Calculated properties

Within PBEsol on HSE06 geometries, an O vacancy (charge 0; 2.0 Å into the amorphous SiO2 from the interface; nearest its centre are Si at 1.4 Å, Si at 1.6 Å and O at 2.1 Å) in a stack of SiO2 on 4H-SiC(11-20) (remark: atoms' shifts narrowly missed their lab check; one small model of the interface) is found to have an initial-state Si 2p binding-energy shift caused by the defect (one atom 1.4 Å from the defect's centre) of -0.29 eV, an initial-state Si 2p binding-energy shift caused by the defect (one atom 1.6 Å from the defect's centre) of -0.30 eV, an initial-state O 1s binding-energy shift caused by the defect (one atom 2.1 Å from the defect's centre) of 0.04 eV, an initial-state O 1s binding-energy shift caused by the defect (one atom 2.5 Å from the defect's centre) of -0.04 eV, an initial-state O 1s binding-energy shift caused by the defect (one atom 2.6 Å from the defect's centre) of -0.04 eV and an initial-state O 1s binding-energy shift caused by the defect (one atom 2.7 Å from the defect's centre) of -0.06 eV.